Calculated properties

Formula & Symmetry & System & Method & Remark & Defect formation enthalpy ΔH$_{f}$ [eV] \\
\hline
HfZrS$_{2}$Te$_{2}$ & - & neutral Zr vacancy in a sheet, 36-atom supercell, referenced to the pure elements & r²SCAN & - & 7.01 \\
trigonal Ti$_{6}$Sn$_{2}$O (titanium tin oxide) & #164 & neutral Sn self-interstitial, 27-atom supercell, referenced to the pure elements & GGA-PBEsol & - & 4.37 \\
tetragonal TiPtAu intermetallic & #107 & neutral Ti on the Au site, 27-atom supercell, referenced to the pure elements & GGA-PBEsol & - & 0.97 \\
monoclinic YAg$_{4}$Al$_{8}$ intermetallic & #12 & neutral Ag vacancy, 26-atom supercell, referenced to the pure elements & SCAN & doubtful: it includes the strain energy of another functional's geometry & 0.55 \\
rhombohedral YScO$_{2}$ (yttrium scandium oxide) & #166 & neutral Sc vacancy, 28-atom supercell, referenced to the pure elements & GGA-PBEsol & - & 2.76 \\
monoclinic Na$_{3}$BS$_{3}$ & #15 & neutral F at an interstitial site, 28-atom supercell, referenced to the pure elements & r²SCAN+rVV10 & - & -1.76 \\
tetragonal Ba$_{7}$BiSb$_{2}$O$_{2}$ & #139 & neutral Ba vacancy (site 2 of 3), 24-atom supercell, referenced to the pure elements & PET-OMat-S (machine-learned potential) & - & 1.35 \\
tetragonal ordered NbW$_{0.5}$Mo$_{0.5}$ & #123 & neutral W on the Mo site, 32-atom supercell, referenced to the pure elements & HSE & doubtful: it includes the strain energy of another functional's geometry & 0.21 \\